First-principles data

1. MgGaAlSe2TeS [P1]: revM06 calculated band gap 4.44 eV
2. Zn3Be3SeTe5 [P3m1], iodine incorporated on the tellurium sublattice (site 5 of 5), 1 in 15: r²SCAN substitution energy 1.71 eV
3. dicobalt triselenide [R-3c], (0001) surface, 10.3 Å film: MS-PBEl work function 4.52 eV
4. Nb4GeSe8 [P-1], neutral vacancy on the selenium sublattice (site 1 of 4), 26-atom cell, from the pure elements: r²SCAN (remark: doubtful: it includes the strain energy of another functional's geometry) formation energy 3.08 eV
5. Ga8Te4Se3S [P1], neutral vacancy on the selenium sublattice (site 3 of 3), 32-atom cell, from the pure elements: rVV10 formation energy 2.59 eV
6. NiPtW [I4mm], (100) surface, 4.1 Å film: vdW-DF-cx calculated band gap 0.00 eV
7. TaTiAlO6 [P42nm], (100) surface, 4.6 Å film: r²SCAN electron affinity 4.62 eV
8. Ru6Sc2B [Fm-3m]: SOGGA calculated band gap 0.00 eV
9. Ti8O15 [P-1], F substituting for O (site 14 of 15), 1 in 30: BLYP (remark: doubtful: it includes the strain energy of another functional's geometry) substitution energy -0.08 eV
10. Pd2SrGe2 [I4/mmm], tantalum incorporated on the strontium sublattice, 1 in 5: GGA-PBEsol density of states within about 0.4 eV of the Fermi level 0.543 states/eV per atom
11. Sn4As3S [Cmmm], neutral B interstitial, 32-atom cell: r²SCAN largest shift of a host atom 0.834 Å
12. Cd2Mg2SeTe3 [C2], neutral magnesium-on-cadmium antisite defect (next to 4 Te), 32-atom cell: HSE calculated widest gap near the Fermi level 2.091 eV, calculated gap between filled and empty levels 2.091 eV
13. MgSc2Au4In, (11-20) film, about 12 Å thick ({110} on the underlying cubic axes), with Al for the outermost In: optB88-vdW density of states within about 0.2 eV of the Fermi level 0.540 states/eV per atom
14. Cu4Hf3SiGe [P-6]: r²SCAN-L formation energy -0.44 eV per atom
15. Al4AgCo2 [R3m], (11-20) surface, 5.6 Å film: r²SCAN density of states within about 0.2 eV of the Fermi level 0.512 states/eV per atom, spin polarisation near the Fermi level -21.21 %, largest spin moment on one atom 1.797 μB
16. Bi2AsS [R-3m], (11-20) surface, 6.0 Å film: TM (remark: doubtful) density of states within about 0.2 eV of the Fermi level 0.417 states/eV per atom